Computed values

r2SCAN-L gives RhAgP2O8 (C2/m, no. 12) an electronic density of states near the Fermi level (within about 0.4 eV) of 0.476 states/eV per atom, a spin polarisation of the electronic states near the Fermi level of -12.00 % and a largest local magnetic moment (spin contribution) of 0.323 μB.
DFT-HSE06 gives a (010)-oriented surface of Pb5STe4 (C2/m, no. 12) (film thickness 4.5 Å) an E_vac − E_VBM of 4.87 eV.
TM gives a sheet of Ga2TeS (remark: doubtful) an EA of 3.74 eV.
HISS predicts that Ag4Au5Cu (P2/m, no. 10) has an electronic density of states near the Fermi level (within about 0.4 eV) of 0.200 states/eV per atom.
DFT (LDA) gives a (100)-oriented surface of TiGeO4 (C2/m, no. 12) (film thickness 4.7 Å) a calculated lowest direct bandgap of 2.068 eV.
DFT-PBEsol gives TiRhP (P-62m, no. 189) a lowest zone-centre optic mode frequency (negative when imaginary) of 104.2 1/cm.
MACE-MPA-0 (machine-learned potential) gives BaCuAgO2 (C2/c) a ΔEf of -1.34 eV atom⁻¹.
N12 predicts that a freestanding sheet of In7GaSe8 (Cm, no. 8) (1 monolayer) (remark: doubtful: it includes the strain energy of another functional's geometry) has a ΔEf of -0.46 eV atom⁻¹.